Q: What does GGA-PBEsol give for orthorhombic PtCuAl$_{4}$ [Cmmm, #65]?
A: The electronic density of states near the Fermi level (within about 0.2 eV) is 0.330 states/eV per atom.

Q: What does GGA-PBE give for tetragonal MnAgGe [I4/mmm, #139]?
A: The electronic density of states near the Fermi level (within about 0.2 eV) is 0.381 states/eV per atom, the spin polarization near the Fermi level is -1.08 % and the max. atomic spin moment m$_{s}$ is 3.266 Bohr magnetons.